## largely disordered Sc3Al on a-HfO2, interfacial oxygen 2 nm⁻²
r2SCAN with HSE06 band edges results
remark: a learned potential made the glass; doubtful
hole barrier: 4.478 eV

## CaMg on a-HfO2
r2SCAN with HSE06 band edges results
remark: a learned potential made the glass; doubtful
hole barrier: 4.575 eV

## Fe3Sc on a-ZrO2
r2SCAN with HSE06 band edges results
remark: a learned potential made the glass; doubtful
hole barrier: 4.256 eV

## amorphous NbTaO5 on 4H-SiC
r2SCAN with hybrid band edges results
remark: a learned potential made the glass
hole barrier: 1.898 eV

## Cd on amorphous Al2O3
r2SCAN with HSE06 band edges results
remark: a learned potential made the glass; doubtful
hole barrier: 4.576 eV

## amorphous Sc2Ti2O7 on GaN
r2SCAN with hybrid band edges results
remark: a learned potential made the glass
hole barrier: 0.967 eV

## crystalline Ta3WN4 on a-Al2O3, interfacial oxygen 4.5 nm⁻²
r2SCAN with HSE06 band edges results
remark: a learned potential made the glass; doubtful
hole barrier: 2.958 eV

## largely disordered Ca3Mo on a-HfO2, interfacial oxygen 4.5 nm⁻²
r2SCAN with HSE06 band edges results
remark: a learned potential made the glass; doubtful
hole barrier: 4.64 eV